Computed values

crystal, symmetry, case, method, specific surface energy [J m⁻²]
Cs₂RuCl₆(110) surface, "Fm-3m, cubic", 7.2-Å-thick slab, SevenNet-l3i5 (machine-learned potential), 0.08